Q: What does r²SCAN give for a single Ge ↔ Mn site swap in tetragonal Mn2BaGe2 (I4/mmm) (charge: 0)?
A: The energy to exchange two nearby atoms is 2.49 eV.

Task: estimate the r²SCAN+rVV10 result for a (0 0 1)-oriented surface of monoclinic Sb3Se4 (C2/m) (Se termination above Sb).
Answer: work function 4.67 eV

Q: What does r²SCAN give for a random alloy of Gd0.75Y0.25VO4 (I41/amd)?
A: The mixing energy is 0.4 meV/atom, the interaction parameter is 0.014 eV per shared site, the net spin moment is 0.00 μB/atom, the density is 5.18 g/cm³ and the volume above Vegard's law is 0.0 %.

Task: estimate the r²SCAN with HSE06 band edges result for a Ta_i center in M'-type TaYO4.
Answer: unpaired electrons (charge +5) 0.00, unpaired electrons (charge +4) 1, unpaired electrons (charge +3) 0.00, unpaired electrons (charge +2) 1, unpaired electrons (charge +1) 0.00 and unpaired electrons (charge 0) 1

Q: What does r²SCAN give for a (0 0 1)-oriented surface of monoclinic PtNi3Si4 (P2_1/m) (Si termination above Ni)?
A: The surface energy is 1.73 J/m2.

Q: What does r²SCAN+rVV10 give for a (2 0 1)-oriented surface of stibnite (Sb2S3) (2 Sb termination above 2 S, 2 S, S (out of SbS), Sb (out of SbS), Sb, a half layer of S and 2 S, from the bulk band edges)?
A: The ionization energy is 5.77 eV.

Q: What does HSE06 give for a chemically disordered alloy of Nb0.125Zr0.875O2 (P2_1/c)?
A: The computed band gap is 1.80 eV.

Task: estimate the r²SCAN result for a neutral Vac_Se center in cubic Be3ZnSe4 (P-43m) (selenium-rich environment).
Answer: unrelaxed formation energy 5.17 eV and change of net moment 0.0 μB

Q: What does r²SCAN with HSE06 band edges give for a N_Se center in monoclinic MgCu2SiSeS3 (Cm) (at the defect's most favorable μ limit) (remark: further charges may be stable)?
A: The formation energy with Fermi level in mid gap is 1.88 eV.

Q: What does r²SCAN give for a neutral Vac_O center in rhombohedral MoCa3O6 (R-3) (Wyckoff position 18f (0.03, 0.19, 0.4), in the O-rich limit)?
A: The unrelaxed formation energy is 6.02 eV and the change of net moment is 2 μB.

Q: What does r²SCAN give for a (11-20)-oriented surface of hexagonal FeLa3SiS7 (P6_3) (a half layer of Fe2Si2S2 termination above 2 S)?
A: The outer atoms move out from slab middle (Fe) is -0.60 Å, the outer atoms move out from slab middle (Si) is -0.96 Å and the outer atoms move out from slab middle (S) is -0.09 Å.

Q: What does r²SCAN give for a (0 1 0)-oriented surface of orthorhombic GaTi3C (Cmcm) (a half layer of Ga termination above 2 Ti)?
A: The work function is 4.13 eV.